Sc2NiSi2 (P4/mbm)
functional: DFT-PBE
magnetic moment: 0.00 μB per atom